Computed values

1. surface dissociation step CCHCHCHC* + * → CCHCHCC* + H* on Al/Sc-terminated Al3Sc(111): optB88-vdW//rev-vdW-DF2 (remark: the same calculation in rev-vdW-DF2 missed its lab check; a much lower path may exist) activation barrier from the adsorbed reactant 1.27 eV
2. CH3C(C)CH3* → CH3C(C)CH2* + H* on Ru(10-15): harmonic transition-state theory on RPBE//rev-vdW-DF2 log10 of the forward rate constant in s⁻¹ (200 °C) 12.7, log10 of the forward rate constant in s⁻¹ (300 °C) 12.8, log10 of the forward rate constant in s⁻¹ (400 °C) 12.8, log10 of the backward rate constant in s⁻¹ (300 °C, per site at unit coverages) 6.6